monolayer WSSe stacked on monolayer Mo₀.₇₅W₀.₂₅S₂ by HSE06 with r2SCAN's spin-orbit shift → calculated energy gap of Mo₀.₇₅W₀.₂₅S₂ 2.06 eV, calculated energy gap of WSSe 1.90 eV
Pm3̄m PrCd(100)/F4̄3m AlSb(100), fit 2 by r2SCAN+rVV10 → minimum atom–atom distance between film and substrate 3.05 Å, potential step due to the interface dipole -2.08 eV
Pm3̄m TaIr₃(110)/F4̄3m ZnS(110) by r2SCAN+rVV10 (remark: this method failed a lab check: work of separation) → work of separation per unit area 2.51 J m-2
amorphous Si₀.₇Sr₀.₃O₁.₇/GaN interface by r2SCAN meta-GGA (remark: a learned potential made the glass) → density of the insulating layer 2.90 g/cc, relative permittivity of the insulating film at optical frequencies 2.36